First-principles data

crystal  symmetry  case  method  remark  result
Ni_i in amorphous AlN  -  charge 0, mean over cells' lowest sites  r²SCAN  a learned potential made the glass  net Bader charge of Ni -0.30 e; net magnetic moment (spin) 0.0 μB
interstitial Ni solute atom in hydrogenated amorphous silicon carbonitride SiCN:H (21% H)  -  charge 0, mean over cells  r²SCAN  the glass is a bond-switching model; the guest binds to a flaw of the glass in some cells  Bader charge of Ni at the start of migration -0.11 e; net spin moment at the start of migration 0.0 μB; d$_{min}$(Ni–X), X = any atom, migration initial state 1.86 Å; lattice strain energy of the amorphous network before the migration jump -0.15 eV
titanium monosilicide  Pnma  Ni at an interstitial site (Ni$_{i}$)  r²SCAN  -  Ni Bader charge -1.02 e; Ni site moment, m(Ni) 0 μB; relaxation volume 13.5 Å^3; minimum Ni-Ti distance 2.26 Å; minimum Ni-Si distance 2.30 Å
molybdenum phosphide  P$\bar{6}$m2  Ni hopping between interstitial positions  r²SCAN  -  QTAIM charge of Ni in the ground-state configuration -0.48 e; Ni magnetic moment in the lowest-energy configuration 0 μB; ΔV$_{rel}$ (ground state) 11.7 Å^3; shortest Ni-P distance in the lowest-energy state 2.04 Å; shortest Ni-Mo distance in the lowest-energy state 2.54 Å